SOGGA gives Co$_{4}$Pd$_{5}$ (I4/mmm) a total magnetic moment per atom of 0.98 μB per atom.

r²SCAN predicts that Fe$_{2}$Pt$_{2}$Ni$_{5}$ (C2/m) has a total magnetic moment per atom of 1.15 μB per atom.

PBEsol+U predicts that SbCr2AlO6 (R3) has a total magnetic moment per atom of 0.60 μB per atom.

r²SCAN gives Ta$_{2}$RhAuCo$_{2}$Cd$_{2}$ (P-4m2) (under biaxial strain of +3% in the (110) plane) a total magnetic moment per atom of 0.25 μB per atom.

SOGGA gives PrCuO3 (R-3c) a total magnetic moment per atom of 0.30 μB per atom.

AM05 predicts that PdFeO$_{2}$ (R-3m) (in the unit cell of PdCoO$_{2}$) has a total magnetic moment per atom of 0.27 μB per atom.

GGA-PBEsol gives AuNi$_{4}$ (Immm) a total magnetic moment per atom of 0.44 μB per atom.

r²SCAN gives Ag$_{3}$Ni$_{3}$Al (R3m) (in the unit cell of Ag$_{3}$Cu$_{3}$Al) a total magnetic moment per atom of 0.06 μB per atom.

GGA-PBEsol predicts that CMn2 (P-3m1) has a total magnetic moment per atom of 1.17 μB per atom.

r²SCAN gives Fe$_{3}$Pt$_{2}$Pd$_{5}$ (P4/mmm) a total magnetic moment per atom of 1.17 μB per atom.

GGA-PBEsol gives HNiOCl (Cm) (120° spin spiral) a total magnetic moment per atom of 0.00 μB per atom.

N12 predicts that MnMoAs2 (Pmn21) (spins up-down-up-down) has a total magnetic moment per atom of 0.00 μB per atom.

GGA-PBEsol predicts that CrHgO2 (R-3m) (spins up-up-down-down) has a total magnetic moment per atom of 0.00 μB per atom.

optB86b-vdW+U+SOC predicts that UNCl (P4/nmm) (+3% uniaxial deformation along [001]) has a total magnetic moment per atom of 0.48 μB per atom.

MS1 predicts that Ce$_{2}$GeCl$_{2}$ (P-3m1) (pressurized to 2 GPa) has a total magnetic moment per atom of 0.40 μB per atom.

GGA-PBEsol gives Fe$_{3}$CoMn$_{2}$ (C2/m) (remark: doubtful) a total magnetic moment per atom of 0.17 μB per atom.

rev-vdW-DF2 gives Mo3VS8 (P-6m2) (at 1.5 GPa) a total magnetic moment per atom of 0.05 μB per atom.

GGA-PBEsol predicts that FeRuPt$_{4}$Ni$_{4}$ (P4mm) (under biaxial strain of +1.5% in the (110) plane) has a total magnetic moment per atom of 0.62 μB per atom.

HSEsol predicts that CsRbMgCrH6 (P3m1) (spins alternating (0001) planes) has a total magnetic moment per atom of 0.00 μB per atom.

r²SCAN gives FePbSi (Ima2) (remark: not the ground state) a total magnetic moment per atom of 0.57 μB per atom.

HSE predicts that Co2Pd2Pt (I4mm) has a total magnetic moment per atom of 0.97 μB per atom.

LDA gives MnPt$_{6}$Zn (P4/mmm) a total magnetic moment per atom of 0.48 μB per atom.

LDA+U predicts that FeCoAl$_{4}$O$_{8}$ (F-43m) (remark: not the ground state) has a total magnetic moment per atom of 0.50 μB per atom.

HSE gives Ca$_{2}$CeAgS$_{4}$ (P2/m) a total magnetic moment per atom of 0.12 μB per atom.

rVV10+SOC predicts that YbMnSb2 (P4/nmm) (spins parallel) (remark: 4f moments left out) has a total magnetic moment per atom of 0.76 μB per atom.

r²SCAN gives Ba$_{2}$CoPO$_{6}$ (Fm-3m) a total magnetic moment per atom of 0.40 μB per atom.

BEEF-vdW gives RuCo (Pmma) (in the unit cell of RuIr) a total magnetic moment per atom of 0.78 μB per atom.

mBEEF gives La$_{2}$FeIr$_{4}$Sn$_{3}$ (P-4m2) (in the unit cell of La$_{2}$FeIr$_{4}$Ge$_{3}$) a total magnetic moment per atom of 0.25 μB per atom.

HSE gives HfTaMoS6 (R3) a total magnetic moment per atom of 0.33 μB per atom.

HSE predicts that Co3PtCu2 (Amm2) has a total magnetic moment per atom of 1.07 μB per atom.

HSE gives Na2IrF6 (P-31m) (at 7.5 GPa) a total magnetic moment per atom of 0.11 μB per atom.

LDA predicts that hcp Ni (P63/mmc) has a total magnetic moment per atom of 0.58 μB per atom. When Ni (Fm-3m) is measured, the saturation moment per atom is 0.6 μB (bulk value).